[rev-vdW-DF2] the reaction Rh(hfac)(CO)* → Rh(hfac)* + CO* on Rh(211), hfac: hexafluoroacetylacetonate: stretched Rh-C bond length in the TS geometry (bond breaking) = 2.41 Å, modulus of the imaginary harmonic frequency of the transition structure on a rigid slab = 171 1/cm, net charge on the adsorbate at the saddle point (Bader partitioning) = -0.81 e, ZPE difference between transition state and initial state = -0.01 eV